the reaction Ru(acac)3* → Ru(CH3C(O)CHC(CH2)O)(acac)2* + H* on Ru(10-15) precovered with 5.9 Al per nm², 1.69 nm² cell, acac: acetylacetonate
functional: r²SCAN+rVV10//rev-vdW-DF2
remark: the same calculation in rev-vdW-DF2 missed its lab check on clean surfaces' barriers; it binds differently on the clean surface
ΔEa,app (covered − clean), with gas-phase reference states: 2.65 eV

formation of OH* and H* from H2O* on the Ir(111) slab with Cp preadsorbed at a surface density of 1.9 nm⁻², 1.61 nm² cell
functional: rev-vdW-DF2
remark: this method missed its lab check on clean surfaces' barriers; the layer has a lower arrangement that the search missed; counts from the reactant's rearranged layer; the top may be too high, as its layer is in a higher form than the reactant's; it binds differently on the clean surface; the clean surface's cell may differ in width
ΔEa,app (covered − clean), with gas-phase reference states: 0.08 eV

H-abstraction step Mo((CH3)3CN)2(N(CH3)2)2* → Mo(CH3C(CH2)(CH3)N)((CH3)3CN)(N(CH3)2)2* + H* on Mo(110) with a CH3 precoverage of 5.7 per nm², 1.75 nm² cell
functional: optB88-vdW//rev-vdW-DF2
remark: the same calculation in rev-vdW-DF2 missed its lab check on clean surfaces' barriers; getting through the layer probably has a higher barrier; it binds differently on the clean surface
ΔEa,app (covered − clean), with gas-phase reference states: 3.72 eV